* ilmenite-type MgGeO3 (space group R-3), -1.5% [1-100] uniaxial strain: r2SCAN meta-GGA conduction-band effective mass 0.36 m_e
* Sr4ZnO5 (space group I4/m): DFT (PBEsol) conduction-band effective mass 0.35 m_e
* SiSe2 (space group P-3m1), +1.5% equibiaxial strain in (0001): DFT-LDA conduction-band effective mass 0.27 m_e
* C18H12Br4 (space group P-1), +2.4% equibiaxial strain in (001): r²SCAN+D3(BJ) (remark: doubtful) conduction-band effective mass 0.78 m_e